When monoclinic barium bismuth oxide (Ba8Bi2O11) (P21/c) is calculated with r²SCAN, the density is 6.62 g cm⁻³, the energy above the convex hull of competing phases is 53 meV per atom and the E_coh per atom is 4.91 eV atom⁻¹.
When orthorhombic MgAl2GeAs4 (Pmn21) is calculated with r2SCAN+rVV10, the density is 3.97 g cm⁻³, the energy above the convex hull of competing phases is 17 meV per atom and the E_coh per atom is 3.67 eV atom⁻¹.
We ran r²SCAN on InGa15As16 (P3m1) and found that its density is 5.30 g cm⁻³, its energy above the convex hull of competing phases is 18 meV per atom and its E_coh per atom is 3.27 eV atom⁻¹.
When orthorhombic dysprosium cobalt silicide (DyCoSi) (Pnma) is calculated with r²SCAN, the density is 8.37 g cm⁻³ and the energy above the convex hull of competing phases is 42 meV per atom.
We ran r²SCAN on orthorhombic hafnium tin oxide (HfSn3O8) (Pmmm) and found that its density is 7.50 g cm⁻³, its energy above the convex hull of competing phases is 12 meV per atom and its E_coh per atom is 5.58 eV atom⁻¹.
When Li2VSiO5 (P4/nmm) is calculated with r²SCAN, the density is 3.21 g cm⁻³, the energy above the convex hull of competing phases is -7 meV per atom and the E_coh per atom is 5.69 eV atom⁻¹.
When orthorhombic GdLuAcO3N (Pnma) is calculated with r²SCAN, the density is 9.95 g cm⁻³, the energy above the convex hull of competing phases is 93 meV per atom and the E_coh per atom is 6.71 eV atom⁻¹.
When paraelectric BaAl2O4 is calculated with r²SCAN, the density is 4.07 g cm⁻³, the energy above the convex hull of competing phases is -20 meV per atom and the E_coh per atom is 6.26 eV atom⁻¹. Measurements on BaAl2O4 (P63) find a density of 3.99 g/cm³.
We ran r²SCAN on monoclinic Na2NbO2(AsO4) (C2/c) and found that its density is 3.78 g cm⁻³, its energy above the convex hull of competing phases is -10 meV per atom and its E_coh per atom is 5.06 eV atom⁻¹.
We ran r²SCAN on hexagonal yttrium scandium germanide (Y3Sc2Ge3) (P63/mcm) and found that its density is 5.19 g cm⁻³, its energy above the convex hull of competing phases is 2 meV per atom, its E_coh per atom is 4.93 eV atom⁻¹ and its total density of states (TDOS) at E_F is 0.48 per eV per atom.
We ran r²SCAN on TaNb29O31 (P4) and found that its density is 7.42 g cm⁻³, its energy above the convex hull of competing phases is 47 meV per atom, its E_coh per atom is 6.84 eV atom⁻¹ and its total density of states (TDOS) at E_F is 0.36 per eV per atom.
We ran r²SCAN on hexagonal magnesium platinum silicide (MgPt2Si) (P63/mmc) and found that its density is 11.57 g cm⁻³, its energy above the convex hull of competing phases is 45 meV per atom, its E_coh per atom is 5.23 eV atom⁻¹ and its total density of states (TDOS) at E_F is 0.33 per eV per atom.
When tetragonal ThPS (P4/nmm) is calculated with r2SCAN+rVV10, the density is 7.64 g cm⁻³, the energy above the convex hull of competing phases is 15 meV per atom, the E_coh per atom is 6.11 eV atom⁻¹ and the total density of states (TDOS) at E_F is 0.31 per eV per atom.
When CdAl4As4Te (I-4) is calculated with r2SCAN+rVV10, the density is 4.33 g cm⁻³, the energy above the convex hull of competing phases is 79 meV per atom and the E_coh per atom is 3.62 eV atom⁻¹.
We ran r2SCANh on tetragonal Cs2Au intermetallic (P42/mnm) and found that its density is 3.85 g cm⁻³ and its energy above the convex hull of competing phases is 35 meV per atom.
We ran r²SCAN on orthorhombic BaSiO3 (Pnma) and found that its density is 4.80 g cm⁻³, its energy above the convex hull of competing phases is 95 meV per atom and its E_coh per atom is 6.19 eV atom⁻¹. Experiment gives BaSiO3 (monoclinic) a density of 4.4 g/cm³.
When tetragonal iridium platinum copper silicide (IrPt6CuSi4) (P-42m) is calculated with r²SCAN, the density is 14.13 g cm⁻³ and the total density of states (TDOS) at E_F is 0.251 per eV per atom.
We ran r²SCAN on LuWC2 (Fd-3m) and found that its density is 13.42 g cm⁻³, its energy above the convex hull of competing phases is 51 meV per atom, its E_coh per atom is 7.25 eV atom⁻¹ and its total density of states (TDOS) at E_F is 0.27 per eV per atom.
When orthorhombic KFeSi4O10 (P21212) is calculated with r2SCAN+U, the density is 2.81 g cm⁻³ and the energy above the convex hull of competing phases is 55 meV per atom.
We ran r2SCAN+U on PX-phase PbTiO3 and found that its density is 6.81 g cm⁻³ and its energy above the convex hull of competing phases is 7 meV per atom. In experiments on PbTiO3 (tetragonal, P4mm), the density is 7.999 g/cm³ (single crystal).
We ran r²SCAN on trigonal vanadium gold carbide (V3AuC2) (P-3m1) and found that its density is 9.17 g cm⁻³, its E_coh per atom is 5.95 eV atom⁻¹ and its total density of states (TDOS) at E_F is 0.44 per eV per atom.
We ran r2SCAN+rVV10 on tetragonal ordered Ga0.5Al0.5As (P41212) and found that its density is 4.30 g cm⁻³, its energy above the convex hull of competing phases is 92 meV per atom and its E_coh per atom is 3.66 eV atom⁻¹.
We ran r²SCAN on rhombohedral rubidium erbium sulfide (RbErS2) (R-3m) and found that its density is 4.92 g cm⁻³ and its energy above the convex hull of competing phases is -101 meV per atom.
When monoclinic indium molybdenum oxide (In2Mo5O10) (C2/m) is calculated with r²SCAN, the density is 7.38 g cm⁻³, the energy above the convex hull of competing phases is 161 meV per atom, the E_coh per atom is 5.31 eV atom⁻¹ and the total density of states (TDOS) at E_F is 0.35 per eV per atom.